Simulation summary

VCu5 (space group P2/m) | PBEsol | electronic DOS in a window of about ±0.4 eV centered on the Fermi energy 0.731 states/eV per atom | spin polarisation of the electronic states near the Fermi level 24.40 % | maximum site-projected spin moment 1.632 μ_B
MgAg8Sn2 (space group C2/m), (001) surface, 12.7 Å film | PBEsol | electronic DOS in a window of about ±0.2 eV centered on the Fermi energy 0.345 states/eV per atom
MgTi2O4 (space group I41/amd), Cu substituting for Mg, 1 in 4 | GFN1-xTB (tight binding) | electronic DOS in a window of about ±0.4 eV centered on the Fermi energy 1.083 states/eV per atom
Pd5Au2Ag (space group Pbam), neutral Ag-on-Au antisite, 32-atom cell | r²SCAN | electronic DOS in a window of about ±0.4 eV centered on the Fermi energy 0.965 states/eV per atom
InN (space group F-43m), Re substituting for In, 1 in 16 | PBEsol | substitution energy E<sub>sub</sub> 1.9 eV
Cr2CoGe (space group F-43m) | MACE-MPA-0 (machine-learned potential) | B<sub>0</sub> 187 GPa
La2VRh3As4 (space group P-4m2), neutral H interstitial, 30-atom cell, from the pure elements | MACE-MPA-0 (machine-learned potential) | formation energy -0.2 eV
NiSn(10-10) slab (space group P6/mmm), t<sub>film</sub> = 10.6 Å | r2SCAN+rVV10 | calculated band-gap energy 0.0 eV
Ti6Pt7Al16 (space group Fm-3m), Au substituting for Pt (site 1 of 2), 1 in 7 | HSE06 | substitution energy E<sub>sub</sub> 2.3 eV
Ta2Nb5 (space group R-3m) | vdW-DF3-opt2 | calculated band-gap energy 0.0 eV
Y<sub>2</sub>PtTe(11-20) slab (space group R-3m), t<sub>film</sub> = 6.1 Å | r²SCAN (remark: doubtful: the gap is so narrow that the bands may be crossed or inverted) | calculated band-gap energy 0.1 eV
Fe<sub>6</sub>SiGe<sub>2</sub>(10-10) slab (space group P-62m), t<sub>film</sub> = 22.3 Å | HSE06 (remark: doubtful: it includes the strain energy of another functional's geometry) | surface formation energy 1.2 J m-2
Ti2Rh3Cu, (10-10) film, about 7 Å thick ({211} on the underlying cubic axes), with Mn for the outermost Cu | BEEF-vdW | electronic DOS in a window of about ±0.2 eV centered on the Fermi energy 0.857 states/eV per atom | spin polarisation of the electronic states near the Fermi level -10.19 % | maximum site-projected spin moment 3.967 μ_B
MgCd<sub>2</sub>Hg<sub>2</sub>S<sub>5</sub>(100) slab (space group I-4m2), t<sub>film</sub> = 6.2 Å | HSE06 | conduction band minimum below the vacuum level 4.0 eV
PdNb<sub>2</sub>Te<sub>6</sub> (space group C2/m), two-dimensional structure, 1 monolayer | r2SCAN+D3(BJ) | formation enthalpy -0.4 eV atom⁻¹
Sc<sub>4</sub>RuZn (space group P4/mmm) | r2SCAN+D3(BJ) | formation enthalpy -0.4 eV atom⁻¹
Au<sub>2</sub>Cu<sub>3</sub> (space group R-3m) | WC | electronic DOS in a window of about ±0.2 eV centered on the Fermi energy 0.302 states/eV per atom
Mg2Cd4HgSe7 (space group R3m) | HSE06 | calculated largest energy gap near the Fermi level 1.192 eV | calculated highest occupied to lowest unoccupied eigenvalue gap 1.192 eV
Y<sub>4</sub>ZnSe<sub>3</sub> (space group I4/mmm) | GAM | electronic DOS in a window of about ±0.4 eV centered on the Fermi energy 0.528 states/eV per atom
Zr<sub>2</sub>Ti<sub>2</sub>N<sub>3</sub>(001) slab (space group C2/m), t<sub>film</sub> = 5.1 Å | PBEsol+DMFT | maximum long-time d-shell magnetic moment in the paramagnetic phase 0.186 μ_B | largest instantaneous d-shell magnetic moment 1.479 μ_B | m*/m<sub>band</sub> 1.151
Cu<sub>3</sub>SbSe<sub>4</sub> (space group P-43m), P replacing Se (P<sub>Se</sub>), 1 of 16 replaced | HISS | electronic DOS in a window of about ±0.4 eV centered on the Fermi energy 0.220 states/eV per atom
Ag<sub>2</sub>CdSiTe<sub>4</sub>(100) slab (space group I-42m), t<sub>film</sub> = 12.5 Å | HSE06 | calculated band-gap energy 1.6 eV
BiSbSSe2 (space group P2/m) | r2SCAN+D3(BJ) | formation enthalpy -0.4 eV atom⁻¹
Zn6STe5 (space group Pm), Cu substituting for Zn (site 5 of 6), 1 in 12 | LDA | substitution energy E<sub>sub</sub> 1.0 eV
BaIrP (space group P2<sub>1</sub>3), Se replacing P (Se<sub>P</sub>), 1 of 8 replaced | LDA (remark: doubtful: it includes the strain energy of another functional's geometry) | substitution energy E<sub>sub</sub> 0.3 eV
Mn2Ga5 (space group P4/mbm), Cr substituting for Mn, 1 in 12 | PET-OMat-S (machine-learned potential) | substitution energy E<sub>sub</sub> 0.3 eV
RuPd<sub>7</sub> (space group Fm-3m), neutral interstitial O atom (O<sub>i</sub>), Ru-rich case, periodic cell with 32 atoms | r²SCAN (remark: doubtful) | formation energy 0.3 eV
MgAl2O4 (space group Cmcm), Ag substituting for Mg, 1 in 10 | r²SCAN | net spin magnetic moment per cell 1 μ_B | maximum site-projected spin moment 0.452 μ_B
YPd<sub>2</sub>Si<sub>2</sub>(100) slab (space group I4/mmm), t<sub>film</sub> = 12.3 Å | MS-PBEl | electronic DOS in a window of about ±0.2 eV centered on the Fermi energy 0.588 states/eV per atom
LaAg<sub>8</sub>Zn<sub>4</sub> (space group I4/mmm), Mg replacing Ag (Mg<sub>Ag</sub>) (12-fold site), x_Mg = 6.25% | PBEsol | electronic DOS in a window of about ±0.4 eV centered on the Fermi energy 0.408 states/eV per atom
VMnCoSi (space group F-43m) | PBEsol | cell volume per atom 11 Å3/atom
BaFeTeO<sub>6</sub>(11-20) slab (space group P312), t<sub>film</sub> = 10.2 Å | r²SCAN (remark: doubtful) | maximum site-projected spin moment 3.231 μ_B